Computed values

Formula & Symmetry & Functional & Result \\
\hline
YRuSi & Pnma & DFT (r2SCAN) & crystallographic density Dx 6.76 g/cc; signed distance to the hull of all other phases (positive above) 20 meV per atom; E_coh per atom 5.89 eV per atom; density of states at the Fermi level 0.76 per eV per atom \\
Hf2 N2 Se1 & P-3m1, trigonal & hybrid DFT (HSE06) & calculated bandgap 1.45 eV \\